First-principles data

Ca5Mg in Cmmm / r2SCAN / unscreened plasma energy of free electrons 3.83 eV / least unscreened plasma energy over polarisations 3.60 eV / lowest plasmon 4.36 eV / width of clear window above plasmon 0.00 eV / plasmonic quality −ε1/ε2 at 633 nm 2.1 / sunlight absorbed by an opaque piece 24 %
NbWIr6 in P4/mmm / r2SCAN / unscreened plasma energy of free electrons 5.61 eV / lowest plasmon 13.92 eV / sunlight absorbed by an opaque piece 37 % / daylight through a 10 nm film 8 % / width of hyperbolic range 0.00 eV / mean interband ε2 from 800 to 2500 nm 34
Sc2Ga2Al in Fdd2 / r2SCAN / unscreened plasma energy of free electrons 3.27 eV / least unscreened plasma energy over polarisations 2.38 eV / lowest plasmon 14.49 eV / plasmonic quality −ε1/ε2 at 633 nm 0.29 / sunlight absorbed by an opaque piece 41 % / daylight through a 10 nm film 31 %
Ca4IrGa12 in Im-3m / r2SCAN / unscreened plasma energy of free electrons 4.39 eV / lowest plasmon 13.77 eV / plasmonic quality −ε1/ε2 at 633 nm 0.56 / sunlight absorbed by an opaque piece 29 % / daylight through a 10 nm film 22 % / mean interband ε2 from 800 to 2500 nm 58
Zr2TiZnC in P4/mmm / r2SCAN / unscreened plasma energy of free electrons 1.73 eV / least unscreened plasma energy over polarisations 1.40 eV / lowest plasmon 16.34 eV / sunlight absorbed by an opaque piece 50 % / daylight through a 10 nm film 22 % / width of hyperbolic range 0.00 eV
Pr2Ru3Ge5 in Ibam / r2SCAN / unscreened plasma energy of free electrons 1.52 eV / least unscreened plasma energy over polarisations 1.00 eV / lowest plasmon 17.01 eV / sunlight absorbed by an opaque piece 51 % / daylight through a 10 nm film 26 % / width of hyperbolic range 0.00 eV
RhCu5Au2 in I4/mmm / r2SCAN / unscreened plasma energy of free electrons 4.26 eV / least unscreened plasma energy over polarisations 4.14 eV / plasmonic quality −ε1/ε2 at 633 nm 0.68 / sunlight absorbed by an opaque piece 31 % / daylight through a 10 nm film 25 % / width of hyperbolic range 0.00 eV
Mg8Sb in I4/mmm / r2SCAN / unscreened plasma energy of free electrons 6.20 eV / least unscreened plasma energy over polarisations 5.97 eV / lowest plasmon 11.84 eV / plasmonic quality −ε1/ε2 at 633 nm 1.9 / sunlight absorbed by an opaque piece 16 % / daylight through a 10 nm film 24 %
Ti2SnS4 in C2/m / r2SCAN / unscreened plasma energy of free electrons 2.99 eV / least unscreened plasma energy over polarisations 2.06 eV / lowest plasmon 19.50 eV / sunlight absorbed by an opaque piece 60 % / daylight through a 10 nm film 46 % / width of hyperbolic range 0.00 eV
Sr3Au2Sb2 in C2/m / r2SCAN+rVV10 / unscreened plasma energy of free electrons 3.13 eV / least unscreened plasma energy over polarisations 1.50 eV / lowest plasmon 12.04 eV / sunlight absorbed by an opaque piece 58 % / daylight through a 10 nm film 41 % / width of hyperbolic range 0.57 eV
Sr2MgGa3Sn4 in P-4m2 / r2SCAN / unscreened plasma energy of free electrons 5.15 eV / least unscreened plasma energy over polarisations 1.72 eV / lowest plasmon 12.13 eV / sunlight absorbed by an opaque piece 39 % / daylight through a 10 nm film 15 % / width of hyperbolic range 0.39 eV
NbV2S in Cmcm / r2SCAN / unscreened plasma energy of free electrons 3.97 eV / least unscreened plasma energy over polarisations 3.67 eV / lowest plasmon 23.01 eV / sunlight absorbed by an opaque piece 38 % / daylight through a 10 nm film 18 % / width of hyperbolic range 0.00 eV